First-principles data

| compound | symmetry | case | method | frequency below which heat is carried in 100 nm grains (50%) [cm-1] | frequency below which heat is carried in 100 nm grains (90%) [cm-1] |
|---|---|---|---|---|---|
| Ba$_2$Mn$_2$Bi$_2$O | P6$_3$/mmc | at 300 K | r2SCAN+rVV10 | 51 | 77 |
| 1:2 ordered perovskite Ba$_3$NiNb$_2$O$_9$ | - | at 600 K | r2SCAN+U | 80 | 322 |